When BaCdCu2P2 (space group P-3m1) is calculated with DFT-r2SCAN, the V/N is 19 Å^3/atom.
When orthorhombic strontium lead hafnium oxide SrPbHf2O6 (space group Imm2) ((100) biaxial strain, ε = -1.5%) is calculated with DFT-HSE06, the V/N is 13 Å^3/atom.
We ran DFT-r2SCAN on Mo3CAs (space group Cmcm) and found that its θD from elastic constants is 384.5 K.
When Cd2Zn3S3Se2 (space group R3m) is calculated with Stillinger-Weber (force field), the B0 is 71 GPa.